DFT results

Compound & Symmetry & Method & Remark & Energy relative to the C2/c phase [meV atom⁻¹] \\
\hline
Nb$_2$O$_5$ (niobia) & No. 11 & MACE-MPA-0 (machine-learned potential) & doubtful: it includes the strain energy of another functional's geometry & 47.41 \\